Simulation summary

Ti2PBi (P63/mmc), (11-20) surface, 3.6 Å film / vdW-DF2 / work function: 4.70 eV
barium calcium zinc antimonide BaCaZnSb2 (Cmc21), neutral antimony monovacancy (8-fold site), 30-atom simulation cell, with respect to the elemental phases / vdW-DF3-opt1 (remark: doubtful: it includes the strain energy of another functional's geometry) / E_form: 2.92 eV
In4SnTe5 (I4/mmm), (100) surface, 8.8 Å film / optB88-vdW / electronic density of states near the Fermi level (within about 0.2 eV): 0.471 states/eV per atom
copper molybdenum selenide Cu2MoSe4 (P-42m), 2D form, number of layers: 1 / r²SCAN+rVV10 / EA: 4.37 eV
zirconium ruthenium silicide Zr3Ru2Si4 (C2/m), (010) facet, 8.0 Å thick layer / DFT (PBEsol) / electronic density of states near the Fermi level (within about 0.2 eV): 0.743 states/eV per atom
intermetallic MgLa2Y (C2/m) / r2SCAN meta-GGA / electronic density of states near the Fermi level (within about 0.4 eV): 1.183 states/eV per atom
TiAl (Pmma), Mo substituting for Ti (next to 6 Al and 6 Ti), 1 in 16 / DFT (PBEsol) / electronic density of states near the Fermi level (within about 0.4 eV): 0.933 states/eV per atom
roquesite (CuInS2), bismuth replacing copper, 1 of 8 replaced / DFT (PBEsol) / energy of substitution: 2.24 eV
lanthanum lutetium iridium telluride LaLu5IrTe2 (Amm2) / r2SCAN meta-GGA / electronic density of states near the Fermi level (within about 0.4 eV): 0.748 states/eV per atom / polycrystalline shear modulus in the Voigt-Reuss-Hill approximation: 32.22 GPa / E_VRH: 82.08 GPa / highest Gamma-point phonon wavenumber of the calculated cell: 144.9 1/cm / Poisson's ratio (Voigt–Reuss–Hill average): 0.274 / longitudinal wave velocity of the polycrystalline aggregate: 3.169 km/s
intermetallic CoCu3 (P-6m2) / DFT (PBEsol) / lowest zone-centre optic mode frequency (negative when imaginary): 84.11 1/cm
ScAu3O6 (P-1), P substituting for O (site 2 of 3), 8.33% P / r2SCAN meta-GGA / theoretical maximum gap around the Fermi energy: 0.528 eV / theoretical occupied-unoccupied gap: 0.528 eV
CoPtNiAl (R3m), (11-20) surface, 8.1 Å film / r2SCAN meta-GGA (remark: doubtful: it includes the strain energy of another functional's geometry) / surface energy σ: 1.61 J m-2
RbAu2PSe4 (I222), (010) facet, 16.0 Å thick layer / HISS / theoretical energy band gap: 2.80 eV
barium gold copper arsenide Ba2AuCuAs2 (P-6m2), nickel replacing copper, 1 of 4 replaced / TM / electronic density of states near the Fermi level (within about 0.4 eV): 0.253 states/eV per atom
CdS (P42/mnm), (100) surface, 10.6 Å film / optB88-vdW / EA: 4.62 eV; vs measured: CdS (P63mc): electron affinity = 4.5 eV
nickel chromium sulfide NiCr2S4 (Fd-3m), neutral nickel interstitial, 28-atom supercell / OFR2 (remark: doubtful) / electronic density of states near the Fermi level (within about 0.4 eV): 0.543 states/eV per atom / near-EF spin polarization: 25.54 % / total magnetization of the cell: 12.15 Bohr magnetons / highest spin moment of any atom: 2.732 Bohr magnetons
In4Ga3N7 (I-4m2), C substituting for N (site 1 of 4), 7.14% C / r2SCAN meta-GGA (remark: doubtful) / total magnetization of the cell: 0.247 Bohr magnetons / highest spin moment of any atom: 0.121 Bohr magnetons
Rb4SSe (P4/mmm), (101) surface, 4.5 Å film / r2SCAN meta-GGA / EA: 0.90 eV
BaCu2Sb2Se6 (P-1), (010) facet, 20.4 Å thick layer / DFT-LDA / EA: 4.75 eV
titanium zinc nitride Ti3Zn2N (P4132), (001) facet, 5.1 Å thick layer / DFT-LDA / electronic density of states near the Fermi level (within about 0.2 eV): 1.133 states/eV per atom
BaLaAuTe3 (Cmcm), neutral La vacancy, 36-atom cell / HSE06 hybrid DFT / theoretical maximum gap around the Fermi energy: 1.302 eV / theoretical occupied-unoccupied gap: 0.000 eV
molybdenum tin oxide MoSn2O6 (P42/mnm) / MACE-MPA-0 (machine-learned potential) / polycrystalline shear modulus in the Voigt-Reuss-Hill approximation: 73.50 GPa / E_VRH: 194.7 GPa / c11: 223.6 GPa / c12: 154.6 GPa / c13: 149.0 GPa / c33: 338.5 GPa
hafnium titanium nitride Hf3Ti4N7 (R-3m), hydrogen replacing nitrogen (site 4 of 4), 14.3% H doping / r2SCAN meta-GGA / a: 3.077 Å / lattice constant c: 53.05 Å / average distance from the dopant site to its 6 nearest neighbors: 2.238 Å / change in average atomic volume: -0.788 %
intermetallic FePd2Ni5 (C2/m) / DFT (PBEsol) / volume: 11.8 Å³/atom
tantalum niobium molybdenum sulfide TaNb2MoS8 (Cm), neutral tantalum-on-niobium antisite defect (site 2 of 2), 24-atom simulation cell, with respect to the elemental phases / rVV10 / E_form: 0.04 eV
calcium zinc gallium silicide Ca2Zn3Ga4Si (P-4m2), neutral zinc monovacancy (5-fold site), 30-atom supercell / r2SCAN meta-GGA / mean radial displacement of the defect's first coordination shell (positive outward): -0.133 Å / maximum change in position of a host atom: 0.146 Å
zirconium chromium nitride Zr2CrN3 (Immm) / OFR2 / net magnetization: 0.42 μB per atom
Ba2PN3 (P-1) / MACE-MPA-0+D3(BJ) (machine-learned potential) / lowest zone-centre optic mode frequency (negative when imaginary): 62.53 1/cm
intermetallic TiCu2Ag2Al (Amm2) / OFR2 / electronic density of states near the Fermi level (within about 0.4 eV): 0.383 states/eV per atom
B1 NpSe, (110) facet, 10.1 Å thick layer / MACE-MPA-0 (machine-learned potential) / surface energy σ: 1.08 J m-2
intermetallic MnFe5Pd2 (Cmmm), cadmium replacing palladium, 1 of 8 replaced / r2SCAN meta-GGA / electronic density of states near the Fermi level (within about 0.4 eV): 0.658 states/eV per atom / near-EF spin polarization: -56.66 % / total magnetization of the cell: 75.74 Bohr magnetons / highest spin moment of any atom: 3.864 Bohr magnetons
SrPdZnSn2, (100) film, about 9 Å thick (on the ordered crystal's own axes) / HSE12s+SOC / theoretical energy band gap: 0.00 eV